| formula | space group | case | experimental value | theory | remark | result |
|---|---|---|---|---|---|---|
| Sm2MnReO6 | P21/c | - | - | HSE06 | 4f moments left out | highest magnetic moment on any atom 4.18 μ_B; magnetisation μ0M 0.19 T; energy change from FM to the most stable non-FM ordering 11 meV per magnetic atom |
| Rb2HgF4 | I4/mmm | - | - | r2SCAN | - | cell volume per atom 21 Å³ per atom |
| SbOCl7 | Cm | - | - | r2SCAN+D4 | - | magnetization M 0.0 μ_B/atom |
| Ni3Zn2Al | P-3m1 | - | - | r2SCAN | - | calculated density 7.95 g/cc; energy relative to the most stable decomposition products 9 meV/atom; cohesive energy 3.80 eV atom⁻¹; N(EF) 0.54 per eV per atom |
| MnGa2O4 (manganese gallate) | Fd-3m | - | - | r2SCAN+U | - | cell volume per atom 11 Å³ per atom |
| SrHgS2 | R-3m | - | - | HSE06 | - | E_f -1.1 eV atom⁻¹ |
| La4BiO4I | Cmmm | - | - | PBE | - | calculated direct gap Eg^dir 1.52 eV |
| Sc2TiFe3Si3 | Ima2 | - | - | PBE | - | calculated density 5.11 g/cc; energy relative to the most stable decomposition products 69 meV/atom; cohesive energy 5.33 eV atom⁻¹; N(EF) 0.50 per eV per atom |
| MgAuIn | P-62m | - | - | r2SCAN | - | calculated density 9.20 g/cc; cohesive energy 2.93 eV atom⁻¹; N(EF) 0.30 per eV per atom |
| Hf3Ta2Ir3 | P63/mcm | - | - | r2SCAN | - | magnetization M 0.0 μ_B/atom |
| Lu2Hf4O11 | Cm | - | - | DD-r2SCANH with spin-orbit coupling | - | DD-r²SCANH Eg(min. direct) − Eg(fundamental) 0.27 eV |
| AuNbI6 | Cc | - | - | r2SCAN+rVV10 | - | calculated density 5.90 g/cc; energy relative to the most stable decomposition products 19 meV/atom; cohesive energy 2.80 eV atom⁻¹ |
| LiMgAlF6 | P312 | - | - | r2SCAN | - | calculated density 3.32 g/cc; energy relative to the most stable decomposition products 32 meV/atom; cohesive energy 5.04 eV atom⁻¹ |
| Ta2CBr2 | R-3m | - | - | r2SCAN+rVV10 | - | calculated density 9.54 g/cc; energy relative to the most stable decomposition products 78 meV/atom; cohesive energy 6.29 eV atom⁻¹; N(EF) 0.20 per eV per atom |
| Cs3Ni2AsO2(AsO4)2 | P1 | - | - | r2SCAN+U | - | highest magnetic moment on any atom 1.72 μ_B; magnetisation μ0M 0.00 T; energy change from FM to the most stable non-FM ordering -3 meV per magnetic atom |
| YCuW2O8 | P-1 | temperature: 1200 | - | PET-MAD corrected by r2SCAN, by classical dynamics at 300 K | - | linear thermal expansion coefficient at 300 K from molecular dynamics with a DFT-corrected potential 6.7 10⁻⁶/K |
| Eu3Cu2P2N | R-3m | - | - | r2SCAN | - | magnetization M 2.5 μ_B/atom |
| W2RhB2 | Cmmm | - | - | r2SCAN | - | magnetization M 0.0 μ_B/atom |
| LaAlCl | P-3m1 | - | - | r2SCAN+rVV10 | - | monolayer ionization potential 4.21 eV; isolated-layer net areal moment density m/A 0 μB per nm²; calculated Eg(monolayer) − Eg(bulk) 0.00 eV; vacuum-level shift from one side of a freestanding layer to the other 0.00 eV |
| LaPtAs | P-6m2 | - | - | r2SCAN+rVV10 | - | magnetization M 0.0 μ_B/atom |
| As4O3S3 | R-3 | - | - | r2SCAN+D4 | - | E_f -0.6 eV atom⁻¹ |
| Mg3(BO3)F3 | P63/m | - | density 2.98 g/cm³ (fluoborite, natural mineral) | r2SCAN+rVV10 | - | calculated density 3.05 g/cc; energy relative to the most stable decomposition products -19 meV/atom; cohesive energy 5.68 eV atom⁻¹ |
| BaZn2P2 | P63/mmc | - | - | r2SCAN | - | E_f -0.6 eV atom⁻¹ |
| Ag2AuIn4Pb2 | I4/mmm | - | - | r2SCAN | - | magnetization M 0.0 μ_B/atom |